Computed values

Sn4GeSi7 (P1), Al substituting for Sn (site 2 of 4), 1 in 12 by LDA => density of states within about 0.4 eV of the Fermi level 0.073 states/eV per atom